Calculated properties

We ran rev-vdW-DF2//r2SCAN+rVV10 on the reaction O-H* + RuCpEt(CO)2 → O-RuEt(CO)2* + CpH (RuCpEt(CO)2 = dicarbonyl(cyclopentadienyl)(ethyl)ruthenium) on OH-terminated amorphous SiO$_{2}$ (4.1 OH nm⁻²) (simulation cell cross-section 1.45 nm²) (remark: r2SCAN+rVV10 missed its lab check on barriers; one patch of a glass that a learned potential made; the reference surface relaxed to a lower form; the slab has a lower form) and found that its transition-state energy (relative to the separated reactants) is 0.43 eV.
When the reaction [I]* + Hf(NMe2)4 → NMe2* + [I]Hf(NMe2)3 (Hf(NMe2)4 = tetrakis(dimethylamido)hafnium) at a full inhibitor layer of iodoethane (bound by EtI → C2H4* + I* + ½ H2; 2.5 per nm²) on clean (0001) facet of Ru (simulation cell cross-section 1.57 nm²) is calculated with optB88-vdW//r2SCAN+rVV10 (remark: not checked against measurements; from a constrained structure, not a true saddle; the products lie above the transition state), the transition-state energy (relative to the separated reactants) is 0.76 eV.